r2SCAN meta-GGA run on BeNa2K2P2 [R-3m, #166] finished: enthalpy of formation = -0.50 eV per atom
HSE06 hybrid DFT run on CrTl2LiF6 [Fm-3m, #225] finished: average volume per atom = 14.4 Å^3/atom
r2SCAN meta-GGA run on Sr2Pd2Al [Immm], (011) surface finished: γ_surf = 0.70 J m-2
r2SCAN+U run on Tl2NiMnO6 [Ibca] finished: enthalpy of formation = -1.15 eV per atom
r2SCAN meta-GGA run on AlScB4 [P6/mmm, #191] finished: modulus of rigidity = 140 GPa, Young's modulus = 340 GPa
r2SCAN meta-GGA run on Sc2NiCu [Fm-3m] finished: average volume per atom = 16.2 Å^3/atom
r2SCAN+rVV10 with independent particles and HSE06's gap, at long wavelengths run on TcBr3 [Pmmn, #59] finished: zero-frequency birefringence at the independent-particle level = 0.684, independent-particle refractive index in the long-wavelength limit = 2.54
r2SCAN meta-GGA run on BaRu2Si2 [Fddd] finished: average volume per atom = 20.3 Å^3/atom